Computed values

An O atom (bonded to 2 In and 2 Zn at 2.02 to 2.12 Å) in low-density a-InGaZnO4 (ρ = 5.24 g/cm³) (defect-free, quenched sample 7) was studied in r2SCAN (remark: such values missed their lab check; a learned potential made the glass), where its quadrupole coupling C_Q of ¹⁷O equals 1.70 MHz and its field-gradient asymmetry η equals 0.78.
The reaction [C2H5O]* + Hf(OtBu)4 → OtBu* + [C2H5O]Hf(OtBu)3 (Hf(OtBu)4 = tetrakis(tert-butoxo)hafnium) at a full inhibitor layer of ethanol (bound by EtOH → C2H5O* + ½ H2; 5.7 per nm²), less one molecule per cell, on pristine Ru(0001) (1.57 nm² cell, gas at 10 Pa) was studied in transition-state theory on optB88-vdW//r2SCAN+rVV10 (remark: not checked against measurements; an unconfirmed saddle; the separated products may be too high; with estimated vibrations), where its log10 of the net rate per site in s⁻¹, ignoring competing reactions (150 °C) equals -16.3, its log10 of the net rate per site in s⁻¹, ignoring competing reactions (250 °C) equals -14.2 and its log10 of the net rate per site in s⁻¹, ignoring competing reactions (350 °C) equals -12.7.
Within r2SCAN+rVV10, a 5-atom Ru cluster on W(110) (lowest flat-lying form) is found to have a shortest Ru-Ru distance within the cluster of 2.84 Å, a shortest distance to a surface W atom of 2.38 Å, a net Bader charge on the cluster of -2.88 e, a net Hirshfeld spin moment on the cluster of 0.0 μB and an adhesion energy against the free cluster frozen in this shape (positive if bound) of 27.68 eV.
An N atom (bonded to 3 Si at 1.64 to 1.80 Å; 2.9 Å from the defect's centre; 4.3 Å into the amorphous Si3N4 from the interface at the Ga face (0001) of GaN) at an N vacancy (charge +1; 5.1 Å into the amorphous Si3N4 from the interface at the Ga face (0001) of GaN) in a stack of Si3N4 on the polar faces of GaN was studied in PBEsol ΔSCF on HSE06 geometries (remark: atoms' shifts narrowly missed their lab check; one small model of the interface; includes a wider rearrangement of the stack; atoms move off their sites; includes this model's interface dipole), where its final-state (screening) part of the N 1s shift (relative to the mean line inside the GaN without the defect) equals 0.67 eV.
Within r2SCAN+rVV10, BMe3 adsorbed on bare TiN(100) (coverage 0.86 per nm², intact) is found to have a net Bader charge on the adsorbate of -0.09 e and a work function change on adsorption of 0.15 eV.
the H interstitial near the SiO2/4H-SiC(1-100) interface (2.9 Å into the 4H-SiC from interface 1, bonded to 1 C + 1 Si at charge +1, bonded to 3 Si at charge -1) was studied in HSE06 (remark: one site in one model; this method missed its lab check), where its isotropic Si-29 hyperfine coupling of the atom with the most spin (charge state 0) equals -367.7 MHz.
Within PBEsol on HSE06 geometries, a Cl substitutional in cubic carbon (space group Fd-3m, #227) (charge +1, spin 1, about C2v symmetry, nucleus: C with 4 C at 1.53 to 1.56 Å, 2.55 Å from the atom with the most spin, mean of 2 alike) is found to have an isotropic ¹³C hyperfine coupling a of 6.72 MHz, an axial ¹³C hyperfine coupling b (A∥ = a + 2b) of -0.42 MHz and a net spin on the atom (in its Voronoi cell) of 0.015 electrons.
Within optB88-vdW//r2SCAN+rVV10, the reaction Ru(tmm)(CO)3 → Ru(tmm)(CO)2* + CO (Ru(tmm)(CO)3 = tricarbonyl(trimethylenemethane)ruthenium) at a full inhibitor layer of trimethoxy(propyl)silane (bound by Si(nPr)(OMe)3 + H* → SiC5H13O2* + CH4O; 1.6 per nm²) on amorphous Ta2O5 film surface with an areal OH density of 4.7/nm² (1.27 nm² cell) (remark: not checked against measurements; an unconfirmed saddle; one patch of a glass that a learned potential made; the slab has a lower form) is found to have a transition-state energy (relative to the separated reactants) of 0.73 eV, an activation barrier (from the adsorbed state) of 1.62 eV and a shift of the transition-state energy by the inhibitor (inhibited less uninhibited surface, each at its best site) of 0.18 eV.
the gas-phase dissociation Pd(PMe3) → Pd + PMe3 was studied in ωB97M-V//ωB97X-D3(BJ) (remark: not checked against measurements; unsure, as CCSD(T) disagrees), where its bond dissociation energy at 0 K equals 1.73 eV.
the gas-phase ligand-exchange reaction TiCl4 + Si2H6 → TiHCl3 + SiH3SiH2Cl was studied in r2SCAN-D4//ωB97X-D3(BJ) (remark: not checked against measurements), where its reaction enthalpy at 298 K equals 101.0 kJ/mol.
rock salt GaN with Zn on 25% of the cation sites and Ti on 25% of the cation sites (stress-free, one quasi-random Ga24Zn12Ti12N48 cell) was studied in r2SCAN+rVV10, where its volume per cation site equals 19.21 Å³.
Within transition-state theory on optB88-vdW//r2SCAN+rVV10, the reaction O-H* + RuO4 → O-RuO3(OH)* on a-SiO2 in the dried state (surface concentration of free OH: 1.4/nm²) with Si sites that are strained and exposed (1.45 nm² cell, gas at 10 Pa) (remark: r2SCAN+rVV10 missed its lab check on sticking probabilities; one patch of a glass that a learned potential made; the slab has a lower form; with estimated vibrations) is found to have a log10 of the rate constant of the reaction from the adsorbed state in s⁻¹ (250 °C) of -0.4.
the Fe + Sn system (two neutral atoms in free space) (lowest electronic state found, relative to the separate atoms) was studied in scalar-relativistic Hartree-Fock (remark: not checked against measurements), where its interaction energy (0.7 Å apart) equals 625.1 eV, its interaction energy (0.8 Å apart) equals 386.2 eV, its interaction energy (0.9 Å apart) equals 250.2 eV, its interaction energy (1 Å apart) equals 164.8 eV, its interaction energy (1.1 Å apart) equals 109.1 eV and its interaction energy (1.2 Å apart) equals 72.41 eV.
the gas-phase reaction Zr(SiH3)(NMe2)3 → Zr(NMe2)3 + SiH3 was studied in a collision-limit estimate on r2SCAN-D4//PBE0-D3(BJ) (remark: not checked against measurements), where its log10 of an upper bound on the high-pressure rate constant in s⁻¹ (200 °C) equals -10.6, its log10 of an upper bound on the high-pressure rate constant in s⁻¹ (300 °C) equals -5.5 and its log10 of an upper bound on the high-pressure rate constant in s⁻¹ (400 °C) equals -2.0.
polar orthorhombic (Pca21) HfO2 with Al on 6.25% of the cation sites and compensating vacancies on 1.56% of the O sites (stress-free, one quasi-random Hf30Al2O63 cell, uniform polarization reversal with oxygen crossing the cation planes, through Pbcm) was studied in HSE06 on r2SCAN+rVV10 geometries (remark: not checked against measurements), where its switching barrier equals 183.7 meV per formula unit.
A C atom (in C5H2F6O2; bonded to H and 2 C) of reacted hexafluoroacetylacetone (enol) (inserted into a surface Si-Si bond) on OH/H-terminated Si(100)-(2×1) (one of each per dimer, all OH on the same side of the dimer row) (coverage 0.85 per nm²) was studied in HSE06 ΔSCF on r2SCAN+rVV10 geometries (remark: its lab check passed, but had no case like this; other products may be lower), where its core-level C 1s binding energy (from the vacuum level of the adsorbate-free surface, calibrated to one measured line) equals 289.45 eV.
Within HSE06 on r2SCAN+rVV10 geometries, ZrO2 in the polar orthorhombic Pca2_1 structure with La replacing 3.12% and Al replacing 3.12% of the cations, charge-balanced by vacancies on 1.56% of the O sites (stress-free, one quasi-random Zr30LaAlO63 cell, lowest unconstrained path found for polarization reversal in 32 formula units) is found to have a calculated band gap (at the transition state) of 5.1 eV.
the gas-phase ion-pair formation e⁻ + Hf(SH)2 → Hf(SH)⁺ + SH⁻ + e⁻ was studied in CCSD(T)//ωB97X-D3(BJ) (remark: not checked against measurements), where its thermochemical threshold energy at 0 K equals 8.61 eV.
the transition state of the gas-phase reaction Hf(CH3)2Cp2 + SiH3OH → Hf(OSiH3)(CH3)Cp2 + CH4 (singlet path; second reactant: a molecular model of a lone silanol, in its smallest model; surface modeled: silica) was studied in ωB97X-D3(BJ), where its H-C distance (forming bond) equals 1.54 Å and its H-C Mayer bond order (forming bond) equals 0.29.
Within scalar-relativistic Hartree-Fock, the Mo + Cs system (two neutral atoms in free space) (lowest electronic state found, relative to the separate atoms) (remark: not checked against measurements) is found to have an interaction energy (1.4 Å apart) of 63.12 eV, an interaction energy (1.5 Å apart) of 44.01 eV, an interaction energy (1.6 Å apart) of 30.98 eV, an interaction energy (1.8 Å apart) of 15.76 eV, an interaction energy (2 Å apart) of 8.465 eV and an interaction energy (2.2 Å apart) of 4.899 eV.
Within r2SCAN, Ti solute atom at a CSL interface of Mo(110) and Ru(0001) (substituting on the most open Mo site, one solute atom per 1.05 nm², matched at 15:16 surface cells, rotated by 24.7°, Ru strained by 3% and 0.9%) (remark: not checked against measurements; an idealized interface, with no sites tried inside the Ru) is found to have a segregation energy from a substitutional site in bulk Mo (negative if bound) of -0.09 eV.
Within r2SCAN+rVV10, a rock-salt MgO supercell with 2 of its 16 Mg atoms replaced by Be (one quasi-random cell, (001) film at -2% biaxial strain, space group P1) (remark: not checked against measurements) is found to have a strain energy relative to the stress-free cell of 14.0 meV per formula unit and a mean in-plane stress (positive if tensile) of -6.5 GPa.
The reaction GeH4 → GeH3* + H* on amorphous HfO2 film surface with an areal OH density of 6.7/nm² (1.19 nm² cell) was studied in r2SCAN+rVV10 (remark: one patch of a glass that a learned potential made), where its Ge-O distance at the transition state (a bond that the reaction forms) equals 1.86 Å, its H-Hf distance at the transition state (a bond that the reaction forms) equals 1.93 Å, its Ge-H distance at the transition state (a bond that the reaction breaks) equals 2.17 Å and its lower bound on the transition state's imaginary frequency equals 76 cm-1.
Within r2SCAN on r2SCAN+rVV10 geometries, a surface O atom (bonded to H and 2 Al, and to Hf of the adsorbate; donating 2 H bonds to O; 0.2 Å above the adsorbate-free surface's top heavy atom) beside intact adsorbed Hf(OiPr)4 on hydroxyl-terminated α-Al2O3(0001) at a bridging OH coverage of 15.3 nm⁻² (coverage 0.73 per nm²) is found to have a Bader charge of O (ground state) of -1.49 e and a Bader charge of O (with the core hole, counting its charge) of -0.95 e.
the reactant complex of the gas-phase oxidative addition Mo(CH2CHCH2)Cp(CO) + CH3CH2I → Mo(CH2CHCH2)(C2H5)CpI(CO) (singlet) was studied in r2SCAN-D4//ωB97X-D3(BJ) (remark: not checked against measurements), where its enthalpy at 298 K relative to the separated reactants equals -98.1 kJ/mol.
The etch step SF6(g) → 3 F (each on 1 Rh) + SF3 (near the surface, with no covalent bond to it), where the SF3 is held as a cation (SF6 breaking its S-F bond) on pristine Rh(111) surface (0.99 nm² cell) was studied in transition-state theory on r2SCAN+rVV10 (remark: not checked against measurements; r2SCAN+rVV10's magnetism here may be an artefact), where its log10 of the rate of crossing the barrier in s⁻¹ (from the gas at 1 Torr, per free site, 25 °C) equals 1.6, its log10 of the rate of crossing the barrier in s⁻¹ (from the gas at 1 Torr, per free site, 250 °C) equals 2.8, its log10 of the rate of crossing the barrier in s⁻¹ (from the gas at 1 Torr, per free site, 600 °C) equals 3.7, its log10 of the rate constant of crossing the barrier in s⁻¹ (from the adsorbed state, 25 °C) equals 6.9, its log10 of the rate constant of crossing the barrier in s⁻¹ (from the adsorbed state, 250 °C) equals 10.0 and its log10 of the rate constant of crossing the barrier in s⁻¹ (from the adsorbed state, 600 °C) equals 11.7.
Within DD-PBE0, fluorine incorporated in place of oxygen in an amorphous Ga-Zn-O network (Ga-to-Zn ratio of 1 to 2) (at an O site originally bonded to Ga at 1.92 Å, Zn at 1.96 Å, Zn at 1.99 Å, Zn at 2.09 Å) (remark: a learned potential made the glass; not checked against measurements; one site in one model; includes a lasting rearrangement of the glass) is found to have a reaction energy of filling the O vacancy (negative if favourable) (from ½F2, charge 0 when empty and +1 when filled, Fermi level at the conduction band minimum) of -3.25 eV and a reaction energy of filling the O vacancy (negative if favourable) (from ½F2, charge +2 when empty and +1 when filled, Fermi level at the conduction band minimum) of -5.00 eV.
Si-site P complexed with a H interstitial in beta-silicon nitride (in its lowest form at each charge) was studied in DD-r2SCAN (remark: not checked against measurements), where its transition level above valence band (0/-2) equals 4.93 eV, its pressure coefficient of the transition level's height above the valence band (0/-2) equals 14 meV/GPa and its pressure coefficient of the transition level's depth below the conduction band (0/-2) equals 1 meV/GPa.
Within harmonic transition-state theory on r2SCAN+rVV10//rev-vdW-DF2, the decomposition of adsorbed MoO(OH)Cl2 to adsorbed MoOCl2 and OH over the Mo/N-terminated (001) surface of β-Mo2N (remark: the same calculation in rev-vdW-DF2 missed its lab check on barriers; may include the slab's own magnetism) is found to have a log10 of the forward rate constant in s⁻¹ (200 °C) of 2.7, a log10 of the forward rate constant in s⁻¹ (300 °C) of 4.6, a log10 of the forward rate constant in s⁻¹ (400 °C) of 6.0 and a log10 of the backward rate constant in s⁻¹ (300 °C, per site at unit coverages) of 11.9.
An In atom (neighbours O at 2.07, 2.08, 2.11, 2.14 and 2.19 Å; nearest metal Ga at 3.14 Å; 5.97 Å from the defect) at an O vacancy holding one H (charge 0; as H on metal; the missing O was bonded to 1 In and 2 Ga; nearest metals In at 2.0 Å, Zn at 2.2 Å, In at 3.1 Å, Ga at 3.2 Å and Ga at 3.2 Å) in non-crystalline In–Ga–Zn oxide with [In]:[Ga]:[Zn] = 2:3:1 was studied in HSE06 on r2SCAN geometries (remark: a learned potential made the glass; this form is never the stable one in HSE06), where its net s spin on the atom (in its PAW sphere) equals 0.001 electrons, its net p spin on the atom (in its PAW sphere) equals -0.001 electrons and its net d spin on the atom (in its PAW sphere) equals 0.000 electrons.
(diisopropylamino)silane adsorbed on a full inhibitor layer of aniline (bound by aniline → C6H6N* + ½ H2; 2.6 per nm²) on pristine Mo(110) (1.54 nm² cell) was studied in transition-state theory on rev-vdW-DF2//r2SCAN+rVV10 (remark: not checked against measurements; with estimated vibrations), where its log10 of the rate constant of molecular desorption in s⁻¹ (150 °C) equals 12.7.
Within HSE06 on r2SCAN geometries, an O atom (bonded to 3 In; 3.99 Å from the defect) at interstitial H (charge +1; as a hydroxyl; nearest metals Zn at 2.4 Å, In at 2.5 Å, Zn at 2.6 Å, In at 2.7 Å and Ga at 3.0 Å) in non-crystalline In–Ga–Zn oxide with [In]:[Ga]:[Zn] = 4:2:3 (remark: such values missed their lab check; a learned potential made the glass) is found to have a quadrupole coupling C_Q of ¹⁷O of 5.07 MHz.